tetragonal MgPbS2 (I-42d)
functional: r²SCANh
calculated band-gap energy: 1.9 eV

monoclinic BiSr2SbO2Te3 (Cm)
functional: PBEsol
calculated band-gap energy: 0.5 eV